compound; symmetry; functional; formation enthalpy [eV/atom]
AlInSe₂Te; Cm, monoclinic; rVV10; -0.45
TaSrO₃; P4/mbm, tetragonal; PBEsol; -2.99